| Formula | Space group | Case | Functional | Remark | a$_{iso}$(²⁷Al) [MHz] | ²⁷Al dipolar hyperfine coupling b (A$_∥$ = a$_{iso}$ + 2b) [MHz] |
|---|---|---|---|---|---|---|
| alpha-Al$_2$O$_3$ | R-3c | S at the O position (SO), charge +1, spin 1/2, about C2 symmetry, nucleus: Al with 5 O at 1.77 to 2.09 Å and 1 S at 2.28 Å, 2.28 Å from the atom with the most spin, mean of 2 alike | DFT-HSE06 | this charge is never the stable one; the isotropic part lacks core polarization | -0.34 | 2.78 |
| AlN | - | pair made of Zr at the Al position and an Al vacancy (ZrAl–VAl), charge +1, spin 3/2, about Cs symmetry, nucleus: Al with 4 N at 1.87 to 1.88 Å, 1.88 Å from the atom with the most spin, mean of 2 alike | DFT-HSE06 | the ground state is unsure; the isotropic part lacks core polarization | -9.72 | 0.36 |